Calculations on a (0 0 1)-oriented surface of FeAl<sub>2</sub> [Fddd] (top layer FeAl<sub>2</sub>, then FeAl<sub>2</sub>, from the bulk band edges) with r²SCAN yield an ionization potential of 4.55 eV.

Calculations on a neutral Ti vacancy defect in Ti<sub>4</sub>GeSi<sub>7</sub> [I2<sub>1</sub>2<sub>1</sub>2<sub>1</sub>] (site 4c at 0 0.25 0.88, Ti-rich) with r²SCAN yield a unrelaxed formation energy of 4.18 eV and a change of net moment of 0.0 μB.

With r²SCAN with HSE06 band edges, we obtain for Bi-site Sn in NdBi<sub>2</sub>O<sub>4</sub>Br [P4/mmm] a zero phonon line (hole capture at charge -1) of 1.61 eV, a relaxation energy (hole capture at charge -1) of 0.83 eV, a mean phonon energy (hole capture at charge -1) of 41 meV, a lower bound on the Huang Rhys factor (hole capture at charge -1) of 20.4, a classical barrier to nonradiative capture (hole capture at charge -1) of 0.18 eV and an emission peak if radiative (hole capture at charge -1) of 0.78 eV.

With r²SCAN+rVV10 with HSE06 band edges, we obtain for interstitial Zn in HgZn3Te4 [Pmn21] (in the growth that favours it most) (remark: further charges may be stable) a formation energy with Fermi level in mid gap of 2.43 eV.